With HSE06, we obtain for substitutional As neighboring substitutional Pt in c-Si (N↑ − N↓ equivalent to 0 μB at q = +1 and 1 μB at q = 0) (remark: such values missed their lab check) a FWHM at 0 K of the luminescence from electron capture by a centre of charge +1 of 0.11 eV and a spectral width of the emission at T = 0 K (h⁺ capture, initial q = 0) of 0.12 eV.